According to optB88-vdW//rev-vdW-DF2, the reaction Ta(HBr)NBr3* → TaNBr3* + HBr* on N-terminated ε-TaN(10-11) (remark: this method puts whole depositions too far uphill) has a reaction energy with each species adsorbed separately of -1.00 eV.
At the RPBE//rev-vdW-DF2 level, the splitting of surface-bound SiCl3OC(CH3)(CHC(CH3)(O)) into surface-bound acac and SiCl3 fragments on the CoSi2(111) slab terminated by silicon (acac: acetylacetonate) (remark: not checked against measurements; a lower, chelated state may have been missed) shows a reaction energy with each species adsorbed separately of -0.64 eV.
According to rev-vdW-DF2, the reaction Ir(acac)3* + H* → Ir(acac)2* + Hacac* on Si-terminated IrSi(011) (axes b < a < c) (Hacac: acetylacetone (enol), acac: acetylacetonate) (remark: this method puts whole depositions too far uphill) has a reaction energy with each species adsorbed separately of -2.87 eV.
According to rev-vdW-DF2 on r2SCAN+rVV10 geometries, the reaction Si-F + H2 → Si-H + HF of one molecule with one Si-F bond in amorphous fluorinated silicon oxide (SiOF) with 7 at.% fluorine (simulation cell Si36F8O68) (mean over 3 typical bonds) (remark: the same calculation in r2SCAN+rVV10 missed its lab check on reaction energies; the glass is a bond-switching model) has a ΔEr (free gas + empty glass → reacted glass + free gaseous byproduct, < 0 if favorable) of 1.32 eV.